Simulation summary

We ran ωB97X-D3(BJ) on the reactant complex of the gas-phase reaction Mo(cyclo[CH2CHCHCHCHCHCH])(CO)2 + Si(CH3)(OSiH3)3 → Mo(cyclo[CH2CHCHCHCHCHCH])(Si(OSiH3)3)(CH3)(CO)2 (singlet; second reactant: a molecular model of a methyl; surface modeled: a low-k organosilicate) and found that its Si-C distance (bond that the reaction breaks) is 1.84 Å, its Si-C Mayer bond order (bond that the reaction breaks) is 1.22, its Mo-Si distance (bond that the reaction forms) is 4.39 Å, its Mo-Si Mayer bond order (bond that the reaction forms) is 0.00, its Mo-C distance (bond that the reaction forms) is 4.74 Å and its Mo-C Mayer bond order (bond that the reaction forms) is 0.00.
We ran rev-vdW-DF2 on the band of the antisymmetric Mo-Cl stretch of Cl bonded to Mo (one mode per cell) at the reacting site after the step O-H* + (O)2MoCl3* → (O)3MoCl2* + HCl (earlier: MoCl5 binds at O-H and loses Cl as HCl, then the grafted group loses Cl as HCl to another O-H) on SiO2 (amorphous, surface OH: 4.1 nm⁻²) (1.5 nm² cell) (remark: one small patch, and a learned potential made the glass; the product may have lower forms) and found that its mean length of the stretching bonds is 2.274 Å.
We ran optB88-vdW//rev-vdW-DF2 on the step in which adsorbed RhCl(PF3)2 and adsorbed Al react to give adsorbed Rh(PF3)2 and adsorbed AlCl on Rh(211) (remark: the same calculation in rev-vdW-DF2 missed its lab check; a bond is so stretched that an adsorbate may be little more than its pieces; the barrier may be far too high, as the path may not begin at the reactant's lowest pose; the path may not begin at the reactant's pose; further bonds break past the saddle) and found that its activation barrier from the separately adsorbed reactants is 0.70 eV.
We ran r2SCAN+rVV10 on MoO2Cl2 precursor or reactant on an unpassivated monoclinic ZrO2(001) surface (coverage 0.93 per nm², intact) (remark: not checked against measurements; partly dissociated, with a bond stretched by over 18%; the surface is metastable, as it has a lower form; at best metastable, as a reacted form is lower in r2SCAN+rVV10; a bond of the surface opens) and found that its adsorption energy (negative if bound) is -3.52 eV.
When Na interstitial migration in V2N (P-31m, No. 162) is calculated with RPBE on r2SCAN geometries (remark: not checked against measurements), the migration barrier (within the (001) plane) is 0.72 eV, the migration barrier (in all three dimensions) is 1.41 eV and the solution energy at the highest saddle (against bulk Na) is 8.09 eV.
We ran HSE on the Sc-Ta pair (Sc_{Hf}–Ta_{Hf}) in monoclinic HfO2 (P21/c, No. 14) (charge -1, spin 1/2, about C1 symmetry, nucleus: Sc with 7 O at 2.06 to 2.34 Å, part of the defect, 3.25 Å from the atom with the most spin) (remark: transition-metal guests' couplings missed their lab check) and found that its principal ⁴⁵Sc hyperfine value (smallest in size) is 4.03 MHz, its principal ⁴⁵Sc hyperfine value (middle in size) is 4.68 MHz, its principal ⁴⁵Sc hyperfine value (largest in size) is 6.13 MHz and its core-polarization part of the isotropic ⁴⁵Sc hyperfine coupling is -0.22 MHz.
When the gas-phase dissociative ionization e⁻ + TeCl(NHtBu) → Te(NHtBu)⁺ + Cl + 2 e⁻ is calculated with ωB97M-V//ωB97X-D3(BJ) (remark: not checked against measurements; a ground state's spin is unsure; spin-contaminated), the thermochemical threshold energy at 0 K is 10.28 eV.
We ran RPBE//rev-vdW-DF2 on SiCl4 on Si-terminated C54 TiSi2(111) with preadsorbed CH3 (8.8 nm⁻²) (1.36 nm² cell) (remark: the same calculation in rev-vdW-DF2 missed its lab check on clean surfaces; the surface itself rearranges; may include a further rebuilding of the surface) and found that its adsorption energy (negative if bound) is 0.19 eV and its change in adsorption energy from the clean surface (positive if weaker) is -0.02 eV.